First-principles data

## reaction Ru(dmpd)2* → Ru(dmpd)* + dmpd* on Ru(0001) precovered with 0.6 dmpd per nm², 1.59 nm² cell, dmpd: 2,4-dimethylpentadienyl
harmonic transition-state theory on optB88-vdW//rev-vdW-DF2 results
remark: the same calculation in rev-vdW-DF2 missed its lab check on clean surfaces' barriers; the path may rise further; any barrier to entering the layer is left out; only an estimate, as no saddle converged; may be too fast, as any rise to the separated fragments isn't counted
log10 of the reactive sticking coefficient at 300 °C, neglecting site blocking by the layer: -1.5

## decomposition of adsorbed Ir(CH2CHCH2)3 to adsorbed Ir(CH2CHCH2)2 and adsorbed CH2CHCH2 on Ir(111) with 7.4 preadsorbed O atoms per nm², lateral cell area: 1.61 nm²
harmonic transition-state theory on optB88-vdW//rev-vdW-DF2 results
remark: the same calculation in rev-vdW-DF2 missed its lab check on clean surfaces' barriers; any barrier to entering the layer is left out; may be too fast, as any rise to the separated fragments isn't counted
log10 of the reactive sticking coefficient at 300 °C, neglecting site blocking by the layer: 0.0

## HCOOH* dissociation to COOH* and H* on the Rh(111) surface at a Cp precoverage of 1.3 nm⁻², lateral cell area: 1.57 nm²
harmonic transition-state theory on RPBE//rev-vdW-DF2 results
remark: any barrier to entering the layer is left out
log10 of the reactive sticking coefficient at 300 °C, neglecting site blocking by the layer: -8.7

## bond-breaking step MoO2Br2* → MoO2Br* + Br* on hydrogen-precovered molybdenum (321), 10.8 H nm⁻², lateral cell area: 1.11 nm²
harmonic transition-state theory on optB88-vdW//rev-vdW-DF2 results
remark: the same calculation in rev-vdW-DF2 missed its lab check on clean surfaces' barriers; the layer rearranges into a higher form than its reference, and a lower one may exist; may be too fast, as any rise to the separated fragments isn't counted
log10 of the reactive sticking coefficient at 300 °C, neglecting site blocking by the layer: 0.0

## AlCl3* → AlCl2* + Cl* on F-precovered Al/Ir-terminated IrAl(110) (9.8 F/nm²), lateral cell area: 1.02 nm²
harmonic transition-state theory on RPBE//rev-vdW-DF2 results
remark: the layer has a lower arrangement that the search missed; the surface itself rearranges; counts from the reactant's rearranged layer; the search may have missed a lower arrangement of the layer; may include a further rebuilding of the surface; any barrier to entering the layer is left out; may be too fast, as any rise to the separated fragments isn't counted
log10 of the reactive sticking coefficient at 300 °C, neglecting site blocking by the layer: 0.0

## reaction Co(iPr-amd)2* → Co(CH3CH(CH3)NC(CH3)NC(CH3)CH3)(iPr-amd)* + H* on Co/Si-terminated CoSi(100) precovered with 0.6 iPr-amd per nm², 1.56 nm² cell, iPr-amd: N,N'-diisopropylacetamidinate
harmonic transition-state theory on optB88-vdW//rev-vdW-DF2 results
remark: the same calculation in rev-vdW-DF2 missed its lab check on clean surfaces' barriers; DFT didn't follow the whole path; may be too fast, as any rise to the separated fragments isn't counted
log10 of the reactive sticking coefficient at 300 °C, neglecting site blocking by the layer: 0.0

## surface reaction Ti(CH3)Cl3(ad) → Ti(CH3)Cl2(ad) + Cl(ad) on the Si termination of C54-TiSi2(111) in the presence of 17.6 preadsorbed H atoms per nm², lateral cell area: 1.36 nm²
harmonic transition-state theory on r2SCAN+rVV10//rev-vdW-DF2 results
remark: the same calculation in rev-vdW-DF2 missed its lab check on clean surfaces' barriers; the layer has a lower arrangement that the search missed; the barrier may be far too high, as the path may not begin at the reactant's lowest pose; the saddle has no imaginary mode on a rigid slab; the surface itself rearranges; the search may have missed a lower arrangement of the layer; may include a further rebuilding of the surface; may be too fast, as any rise to the separated fragments isn't counted
log10 of the reactive sticking coefficient at 300 °C, neglecting site blocking by the layer: -8.8

## reaction Cu(hfac)(cod)* → Cu(CF3C(O)CC(CF3)O)(cod)* + H* on Al-terminated θ-CuAl2(001) precovered with 1.6 hfac per nm², 1.83 nm² cell, cod: 1,5-cyclooctadiene, hfac: hexafluoroacetylacetonate
harmonic transition-state theory on rev-vdW-DF2 results
remark: this method missed its lab check on clean surfaces' barriers; the surface itself rearranges; the layer rearranges into a higher form than its reference, and a lower one may exist; may be too fast, as any rise to the separated fragments isn't counted
log10 of the reactive sticking coefficient at 300 °C, neglecting site blocking by the layer: -2.6

## SiCl2* dissociation into SiCl* and Cl* on Si-terminated Mo3Si(110) with 11.8 preadsorbed O atoms per nm², lateral cell area: 1.35 nm²
harmonic transition-state theory on optB88-vdW//rev-vdW-DF2 results
remark: the same calculation in rev-vdW-DF2 missed its lab check on clean surfaces' barriers; the layer has a lower arrangement that the search missed; the saddle has no imaginary mode on a rigid slab; the surface itself rearranges; the layer rearranges into a higher form than its reference, and a lower one may exist; any barrier to entering the layer is left out
log10 of the reactive sticking coefficient at 300 °C, neglecting site blocking by the layer: 0.0

## the reaction Al(CH3)2Cl* → Al(CH3)2* + Cl* on Al-terminated RuAl(100) precovered with 2.5 (EtCp) per nm², 1.61 nm² cell
harmonic transition-state theory on optB88-vdW//rev-vdW-DF2 results
remark: the same calculation in rev-vdW-DF2 missed its lab check on clean surfaces' barriers; the saddle has no imaginary mode on a rigid slab; the layer rearranges into a higher form than its reference, and a lower one may exist; the search may have missed a lower arrangement of the layer; any barrier to entering the layer is left out; may be too fast, as any rise to the separated fragments isn't counted
log10 of the reactive sticking coefficient at 300 °C, neglecting site blocking by the layer: -0.5

## reaction SiH3N(CH3)2* → N(CH3)2* + SiH3* on Ru/Si-terminated CsCl-type RuSi(110) precovered with 6.2 CO per nm², lateral cell area: 0.97 nm²
harmonic transition-state theory on rev-vdW-DF2 results
remark: this method missed its lab check on clean surfaces' barriers; the surface itself rearranges; no saddle was found on the path; may be too fast, as any rise to the separated fragments isn't counted
log10 of the reactive sticking coefficient at 300 °C, neglecting site blocking by the layer: -0.1

## reaction Pt(CH3)3(Cp)* → Pt(CH3)3* + (Cp)* on Si-terminated PtSi(011) (axes b < a < c) precovered with 3.8 N(CH3)2 per nm², lateral cell area: 1.58 nm²
harmonic transition-state theory on RPBE//rev-vdW-DF2 results
remark: DFT didn't follow the whole path; may be too fast, as any rise to the separated fragments isn't counted
log10 of the reactive sticking coefficient at 300 °C, neglecting site blocking by the layer: -30.1

## the reaction Ta(CH3)3Cl2* → Ta(CH2)(CH3)2Cl2* + H* on Al-terminated Al3Ta(110) precovered with 7.2 CH3 per nm², 1.4 nm² cell
harmonic transition-state theory on RPBE//rev-vdW-DF2 results
remark: the layer has a lower arrangement that the search missed; a lower path may have been missed; may be too fast, as any rise to the separated fragments isn't counted
log10 of the reactive sticking coefficient at 300 °C, neglecting site blocking by the layer: -32.1

## dissociation of adsorbed MoO2Br2 into adsorbed MoOBr2 and O on Mo-covered, Si-terminated tetragonal MoSi2(112) (19.4 Mo nm⁻²), lateral cell area: 1.24 nm²
harmonic transition-state theory on r2SCAN+rVV10//rev-vdW-DF2 results
remark: the same calculation in rev-vdW-DF2 missed its lab check on clean surfaces' barriers; the barrier may be far too high, as the path may not begin at the reactant's lowest pose; may be too fast, as any rise to the separated fragments isn't counted
log₁₀ of the surface reaction probability per collision from the gas phase at 300 °C: 0.0

## SiH2I2* → SiHI2* + H* on I-precovered Ni/Si-terminated NiSi(111) (5.2 I/nm²), lateral cell area: 1.16 nm²
harmonic transition-state theory on RPBE//rev-vdW-DF2 results
remark: the layer rearranges into a higher form than its reference, and a lower one may exist
log10 of the reactive sticking coefficient at 300 °C, neglecting site blocking by the layer: -22.1